Calculated properties

With HSE06 hybrid DFT, we obtain for Cr on Mg's site in Ba2MgB6O12 (R-3) (remark: further charges may be stable) a (+2/+1) CTL above the VBM of 0.44 eV, a (+2/+1) CTL below the CBM of 6.76 eV, a (+1/0) CTL above the VBM of 4.44 eV, a (+1/0) CTL below the CBM of 2.75 eV, a (0/−2) CTL above the VBM of 6.59 eV and a (0/−2) CTL below the CBM of 0.61 eV.
Calculations on carbon substituting for arsenic in orthorhombic MgCaBaAsP (Cmc21) (under the most favorable growth conditions for the defect) with r2SCAN+rVV10 with HSE06 band edges yield a formation energy E_f of the defect with charge +1 for a Fermi level at the top of the valence band of 2.32 eV, a formation energy E_f of the defect with charge 0 for a Fermi level at the top of the valence band of 2.41 eV and a formation energy E_f of the defect with charge -1 for a Fermi level at the top of the valence band of 3.23 eV.
With r2SCAN with HSE06 band edges, we obtain for a sulfur-on-gallium antisite defect in tetragonal GaAgS2 (under the most favorable growth conditions for the defect) a formation energy (E_F = E_g/2) of 2.32 eV.
With HSE06 hybrid DFT, we obtain for As on Ge's site in Al6Ge5 (R-3c) (site 12c at 0 0 0.14) a (+1/0) CTL above the VBM of 0.83 eV and a (+1/0) CTL below the CBM of 0.00 eV.
With r2SCAN+rVV10, we obtain for a (100)-oriented orthorhombic ordered ZnTe0.8S0.2 surface (Imm2) (top layer Zn5Te4S, then Zn5Te4S) a mean in-plane tensile surface stress of 0.3 N/m.
Calculations on a (110)-oriented orthorhombic FeSi2 surface (Cmce) (top layer Si, then Si and Si) with r2SCAN meta-GGA yield an out-of-plane displacement of outer silicon atoms (positive away from the slab centre) of -0.17 angstrom.
Calculations on the (110) surface of Hf3Si (Pm-3m) (ending in half a plane of HfSi over 2 Hf) with r2SCAN meta-GGA yield a mean in-plane tensile surface stress of 2.6 N/m.
Calculations on a neutral Ni vacancy in CaNi3 (R-3m) (site 6c at 0 0 0.33, Ni-rich) with r2SCAN meta-GGA yield a defect formation enthalpy ΔH_f of 1.00 eV.
With r2SCAN with HSE06 band edges, we obtain for magnesium substituting for scandium in rhombohedral TiSc2CaO6 (R3) (Wyckoff position 3a at (0, 0, 0.72), chemical potentials most favourable to the defect) (remark: further charges may be stable) a formation energy E_f of the defect with charge -1 for a Fermi level at the top of the valence band of 2.50 eV.
With HSE06 hybrid DFT, we obtain for a (11-1)-oriented monoclinic RuNiSrO6 surface (C2) (top layer 1.5 O (out of 2 O), then Ru, from the bulk band edges) an EA of 5.21 eV.
Calculations on sodium substituting for aluminum in alpha-Al2O3 (R-3c) with r2SCAN with HSE06 band edges (remark: further charges may be stable) yield a PL band width W(300 K) for electron capture by the -1 state of 0.87 eV.
With RPA+ on r2SCAN's orbitals, we obtain for La migration by the interstitial mechanism in InP (zinc-blende, charge +3) a barrier to long-range migration in 3D of 0.88 eV.